Calculated properties

With r2SCAN with HSE06 band edges, we obtain for an O monovacancy in MgGe₂O₅ in P1̄ (site 2i at 0.12 0.95 0.25, in the growth that favours it most) (remark: further charges may be stable) an energy of formation for net charge +2 with the electron chemical potential at the VBM of -3.76 eV, an energy of formation for net charge +1 with the electron chemical potential at the VBM of -0.73 eV, an energy of formation for net charge 0 with the electron chemical potential at the VBM of 2.12 eV, an energy of formation for net charge -1 with the electron chemical potential at the VBM of 6.68 eV and an energy of formation for net charge -2 with the electron chemical potential at the VBM of 11.43 eV.